DFT results

## amorphous SiO₂ surface with an OH density of 4.1 nm⁻², reaction O-[C4H12NSi]* + TiCl4 → O-TiCl3* + [C4H12NSi]Cl at a full inhibitor layer of bis(dimethylamino)dimethylsilane (bound by SiMe2(NMe2)2 + H* → SiC4H12N* + C2H7N; 2.1 per nm²), less one molecule per cell,, lateral cell area 1.45 nm², under 10 Pa of gas
transition-state theory on r2SCAN+rVV10 results
remark: not checked against measurements; one patch of a glass that a learned potential made; the reference layer relaxed to a lower form; the slab has a lower form; with estimated vibrations
log10 of the net rate per site in s⁻¹, ignoring competing reactions (150 °C): -15.1
log10 of the net rate per site in s⁻¹, ignoring competing reactions (250 °C): -12.2
log10 of the net rate per site in s⁻¹, ignoring competing reactions (350 °C): -10.3